Calculations on an O atom (bonded to As and 2 Ga of the surface) of reacted O3 (split into O2 (on As and Ga) and O (on As and Ga)) on clean In$_{0.5}$Ga$_{0.5}$As(110) (adsorbate coverage of 0.69 per nm²) with PBEsol ΔSCF on r2SCAN+rVV10 geometries (remark: not checked against measurements; the alloy is an ordered stand-in; other products may be lower) yield an O 1s core-level shift with respect to O bound to another O in gaseous O$_3$ of -6.16 eV.
Calculations on an O atom (neighbours In at 2.07 Å (which has 5 O), In at 2.16 Å (5 O), In at 2.17 Å (5 O), In at 2.30 Å (5 O)) in non-crystalline In–Ga–Zn oxide with [In]:[Ga]:[Zn] = 3:2:1 (melt-quench model no. 6, without defects) with HSE06 ΔSCF on r2SCAN geometries (remark: not checked against measurements; a learned potential made the glass) yield an O 1s core-level binding energy shift relative to the O average in the defect-free film of 0.12 eV.
Calculations on an O atom (bonded to 3 Zr at 2.04 to 2.09 Å; 2.3 Å from the defect's centre; 4.2 Å into the amorphous ZrO2 from the interface) at interstitial H (charge -1; 2.0 Å into the amorphous ZrO2 from the interface) in a stack of amorphous ZrO2 on amorphous Al2O3 with r2SCAN ΔSCF on HSE06 geometries (remark: atoms' shifts narrowly missed their lab check; one small model of the interface) yield an E$_B$ − ⟨E$_B$⟩ for O 1s (average taken inside the amorphous ZrO$_2$ without the defect) of -0.53 eV.
Calculations on an O atom (bonded to C, and to Ru of the surface) of intact adsorbed Ru(acac)3 on pristine ruthenium (0001) substrate (adsorbate coverage of 0.63 per nm²) with r2SCAN ΔSCF on r2SCAN+rVV10 geometries (remark: not checked against measurements; partly dissociated, with a bond stretched by over 18%) yield an E$_B$(O 1s) + Φ(adsorbate-free surface) − E$_B$(O 1s of O bonded to 2 H in gas-phase H$_2$O) of -4.26 eV, an initial-state O 1s binding energy shift (vs. O bound to 2 H in gaseous H$_2$O, work function of the adsorbate-free surface added) of 1.02 eV and a final-state (FS) term of the O 1s CLS (ref. O bound to 2 H in H$_2$O gas, adsorbate-free surface WF added) of -5.28 eV.
With HSE06 ΔSCF on r2SCAN geometries, we obtain for an O atom (neighbours Ga at 1.84 Å (which has 4 O), Ga at 1.90 Å (4 O), Ga at 1.91 Å (4 O); 2.87 Å from the defect) at an O vacancy holding one H (charge +1; as H on metal; the missing O was bonded to 1 Ga and 2 Zn; nearest metals Zn at 1.6 Å, Zn at 1.9 Å, Ga at 2.8 Å, Ga at 3.2 Å and Ga at 3.4 Å) in amorphous Ga-Zn oxide (Ga:Zn = 1:1) (remark: not checked against measurements; a learned potential made the glass; includes a lasting rearrangement of the glass; without the cell's charged background, about 0.2 eV higher per unit of positive charge) an O 1s core-level binding energy shift relative to the O average in the defect-free film of 0.65 eV.
With r2SCAN ΔSCF on HSE06 geometries, we obtain for an O atom (bonded to 3 Al at 1.82 to 1.93 Å; 2.8 Å from the defect's centre; 4.6 Å into the amorphous Al2O3 from the interface) at an O vacancy (charge 0; 1.9 Å into the amorphous Al2O3 from the interface) in a stack of amorphous Al$_2$O$_3$ on cubic bixbyite In$_2$O$_3$(001) (remark: atoms' shifts narrowly missed their lab check; one small model of the interface) a ΔBE (O 1s, same atom, with defect minus without) of -0.02 eV.
Calculations on an O atom (bonded to 2 Ge at 1.73 to 1.88 Å with an angle of 138°; 0.0 Å from the defect's centre; 4.4 Å into the amorphous GeO2 from the interface) at an O dangling bond (backed by one Ge) (charge -1; 4.4 Å into the amorphous GeO2 from the interface) in a stack of model structure 2 for the GeO$_2$-on-Ge(001) system with HSE06 ΔSCF (remark: atoms' shifts narrowly missed their lab check; one small model of the interface) yield a ΔBE (O 1s, same atom, with defect minus without) of -1.50 eV.
With HSE06 ΔSCF on r2SCAN geometries, we obtain for a vanadium atom occupying a La lattice site in A-type lanthana (charge +2, atom: O with 1 V at 1.74 Å and 3 La at 2.48 Å, 1.7 Å from the defect) (remark: such values missed their lab check) an O 1s binding energy shift with respect to the corresponding site in the pristine bulk of 2.29 eV and an O 1s core-level binding energy shift relative to the average over O sites in the perfect crystal of 2.43 eV.
With HSE06 ΔSCF on r2SCAN geometries, we obtain for an O atom (of a hydroxyl; neighbours Ga at 1.86 Å (which has 4 O), Ga at 1.95 Å (5 O); H at 1.009 Å; 1.01 Å from the defect) at interstitial H (charge +1; as a hydroxyl; nearest metals Ga at 2.4 Å, Ga at 2.4 Å, Ga at 2.6 Å, Ga at 2.7 Å and Ga at 3.4 Å) in amorphous Ga$_2$O$_3$ (remark: a learned potential made the glass; without the cell's charged background, about 0.2 eV higher per unit of positive charge) an O 1s core-level binding energy shift relative to the O average in the defect-free film of 1.47 eV.
Calculations on an O atom (bonded to C, and to Ti of the surface) of intact adsorbed HCOOH on chlorinated rutile TiO2(110), with 2.6 terminal Cl and 2.6 bridging Cl per nm² (adsorbate coverage of 0.87 per nm²) with HSE06 ΔSCF on r2SCAN+rVV10 geometries (remark: not checked against measurements) yield an O 1s binding energy shift relative to O bonded to C in gas-phase HCOOH of -0.06 eV.
Calculations on an O atom (in Cl3MoO; bonded to Mo) of the adsorbed product of the step MoOCl4 → MoOCl3* + Cl* on pristine rhodium (111) substrate (adsorbate coverage of 1.01 per nm²) with r2SCAN ΔSCF on r2SCAN+rVV10 geometries (remark: not checked against measurements; the product may have lower forms) yield an O 1s BE shift (after adding the work function of the surface without adsorbates, reference: O attached to Mo in MoOCl$_4$ vapor) of -4.15 eV, an O 1s BE shift, initial-state part (adsorbate-free surface WF added, reference: O bonded to Mo in gas-phase MoOCl$_4$) of -1.50 eV and an O 1s BE shift due to final-state effects, referenced to O bound to Mo in MoOCl$_4$ vapor (WF of the adsorbate-free surface added to the BE) of -2.65 eV.
Calculations on an O atom (bonded to 3 Hf at 1.99 to 2.12 Å; 3.9 Å from the defect's centre; 3.3 Å into the amorphous HfO2 from the interface) at an O vacancy (charge +2; 2.1 Å into the amorphous HfO2 from the interface) in a stack of amorphous HfO2 on monolayer WS2 with PBEsol ΔSCF on HSE06+D3(BJ) geometries (remark: atoms' shifts narrowly missed their lab check; one small model of the interface; includes a wider rearrangement of the stack) yield an E$_B$ − ⟨E$_B$⟩ for O 1s (average taken inside the amorphous HfO$_2$ without the defect) of 0.78 eV, an initial-state O 1s CLS vs. the mean line of the defect-free a-HfO$_2$ interior of 0.71 eV and a final-state contribution to the O 1s core-level shift relative to the mean line inside defect-free amorphous HfO$_2$ of 0.07 eV.
With r2SCAN ΔSCF, we obtain for an O atom (neighbours Zn at 2.13 Å (which has 4 O), In at 2.16 Å (6 O), In at 2.16 Å (5 O), In at 2.24 Å (6 O); 1.73 Å from the defect) at an O vacancy (charge +2; the missing O was bonded to 3 In and 1 Zn; nearest metals Zn at 2.0 Å, In at 2.4 Å, In at 2.5 Å, In at 2.6 Å and In at 3.3 Å) in amorphous ternary oxide containing indium and zinc in a mole ratio of 2 to 1 (remark: not checked against measurements; a learned potential made the glass; without the cell's charged background, about 0.2 eV higher per unit of positive charge) an O 1s core-level binding energy shift relative to the O average in the defect-free film of 0.49 eV.
Calculations on an O atom (in ClMoO2; bonded to Mo, and to Y of the surface) of reacted MoO2Cl2 (split into ClMoO2 (on O and Y) and Cl (on Y)) on bixbyite Y$_2$O$_3$(111) fluorinated to 3.1 bridge-bonded F atoms nm⁻² (adsorbate coverage of 0.52 per nm²) with HSE06 ΔSCF on r2SCAN+rVV10 geometries (remark: not checked against measurements; other products may be lower; less sure, as electrons probably drifted into a level that the hole pulls down) yield an O 1s binding energy shift relative to O bonded to Mo in gas-phase MoO$_2$Cl$_2$ of -1.98 eV.
Calculations on an O atom (bonded to 1 C at 1.52 Å and 2 Si at 1.83 to 1.91 Å; 4.5 Å from the defect's centre; 1.0 Å into the amorphous SiO2 from the interface) at an O vacancy (charge +2; 0.3 Å into the amorphous SiO2 from the interface) in a stack of SiO$_2$ on (1$\bar{1}$00)-oriented SiC (4H polytype) with HSE06 ΔSCF (remark: atoms' shifts narrowly missed their lab check; one small model of the interface) yield a ΔBE (O 1s, same atom, with defect minus without) of 2.64 eV.
Calculations on an O atom (in CH3O3S; bonded to S) of the adsorbed product of the step OH* + MeSO3H → O3SMe* + H2O on (101)-oriented α-cristobalite SiO$_2$ with a single-silanol surface concentration of 4.9 × 10¹⁴ cm⁻² (adsorbate coverage of 0.61 per nm²) with PBEsol ΔSCF on r2SCAN+rVV10 geometries (remark: not checked against measurements; the product may have lower forms) yield an O 1s binding energy minus that of O bonded to S in gaseous CH3SO3H of -0.28 eV.